Simulation summary

4H-carborundum, Al–B defect pair (Al(Si)–B(C)), 4H polytype, charge +1, spin 1/2, on the hexagonal site of Si and the quasi-cubic site of C, about Cs symmetry, nucleus: C with 4 Si at 1.89 to 1.91 Å, 2.85 Å from the atom with the most spin, mean of 2 alike | HSE06 (remark: this charge is never the stable one; probably depends on the cell's size) | ¹³C hyperfine A-tensor eigenvalue closest to zero: 1.38 MHz | intermediate-magnitude principal value of the ¹³C hyperfine tensor: 1.84 MHz | principal ¹³C hyperfine coupling constant of largest magnitude: 14.4 MHz | core spin-polarisation contribution to the ¹³C Fermi contact term: -4.86 MHz